Crystal; Symmetry; Case; Theory; Remark; Result
Mg2PtPd3; Cmmm; -; SCAN; -; electronic density of states near the Fermi level (within about 0.4 eV) 0.487 states/eV per atom
rhombohedral Na2CaPbCl6; R3, no. 146; Br at the Cl position (Br_Cl) (site 2 of 2), 1 out of 18; HSE; -; "calculated largest eigenvalue gap in the neighborhood of the Fermi level 5.354 eV; calculated E_LUMO − E_HOMO 5.354 eV"
orthorhombic TaPd6Cu5; Cmmm, no. 65; (010) surface, thickness t = 17.6 Å; r2SCAN+SOC; -; electronic density of states near the Fermi level (within about 0.2 eV) 0.307 states/eV per atom
La2RhSe; R-3m; (11-20) surface, 4.1 Å film; r2SCAN+SOC; doubtful: it includes the strain energy of another functional's geometry; surface energy σ 0.84 J m⁻²